DFT results

Within r2SCAN+rVV10, K2BePo2 in #72 is found to have a calculated least direct gap of 2.24 eV and a calculated band gap with spin-orbit coupling of 1.59 eV.
Cs2KPtO2 in Pnnm was studied in r2SCAN+rVV10, where its calculated least direct gap equals 0.29 eV and its calculated band gap with spin-orbit coupling equals 0.21 eV.
MgCd3(SeO3)4 in #2 was studied in DFT-r2SCAN, where its calculated least direct gap equals 4.40 eV.
C14H28CoNa2O20 in #2 was studied in DFT-HSE06, where its calculated least direct gap equals 3.73 eV.